a ZrW2 (100)/La3TaO7 (100) junction was studied in r²SCAN+rVV10, where its shortest distance across equals 2.03 Å.
Within r²SCAN+rVV10, a Mo5Si3 (100)/KNdTe2 (10-14) junction is found to have a shortest distance across of 2.75 Å and an interface dipole of 1.11 eV.
Within r²SCAN+rVV10, a Bi (01-15)/TiCoSb (100) junction is found to have a shortest distance across of 2.61 Å and an interface dipole of 0.03 eV.
a Ta2C (10-10)/BiNbO4 (110) junction was studied in r²SCAN+rVV10, where its shortest distance across equals 1.92 Å and its interface dipole equals -1.05 eV.
Within r²SCAN+rVV10, a CoSi2 (111)/LuPO4 (110) junction is found to have a shortest distance across of 1.82 Å and an interface dipole of 0.81 eV.
Within r²SCAN+rVV10, Pm-3m NiAl(110) on P4/nmm PrSF(001) is found to have a shortest distance across of 2.34 Å and an interface dipole of 0.20 eV.
a CoGe (110)/ZrSiO4 (110) junction was studied in r²SCAN+rVV10, where its shortest distance across equals 1.91 Å and its interface dipole equals 0.21 eV.
Within r²SCAN+rVV10, a NbB2 (0001)/Sr3P4 (100) junction is found to have a shortest distance across of 2.40 Å and an interface dipole of 0.68 eV.
Within r²SCAN+rVV10, P2/c InNbO4(010) on P41212 SiO2(001) is found to have a shortest distance across of 1.68 Å and an interface dipole of -2.50 eV.
Pnma Cr3C(010) on P-3m1 La2O3(0001) was studied in r²SCAN+rVV10, where its shortest distance across equals 1.87 Å and its interface dipole equals 1.85 eV.
Within r²SCAN+rVV10, a CaIn2P2 (0001)/Ge (111) junction is found to have a shortest distance across of 2.62 Å.
Within r²SCAN+rVV10, I4/m Zr5Te4(110) on P63mc AlN(10-10) is found to have a shortest distance across of 2.47 Å and an interface dipole of -0.13 eV.
Within r²SCAN+rVV10, Pm-3m YbIn(100) on P4/nmm SmSF(001) is found to have a shortest distance across of 2.88 Å and an interface dipole of -1.69 eV.
Within r²SCAN+rVV10, a Cr5B3 (101)/cubic CdS (110) junction is found to have a shortest distance across of 1.92 Å and an interface dipole of -0.10 eV.
Within r²SCAN+rVV10, a RuAl (100)/cubic GaN (100) junction is found to have a shortest distance across of 1.93 Å and an interface dipole of -2.83 eV.
Within r²SCAN+rVV10, Cmcm Nb2B3(010) on Pnma SrZnO2(101) is found to have a shortest distance across of 2.04 Å and an interface dipole of 2.31 eV.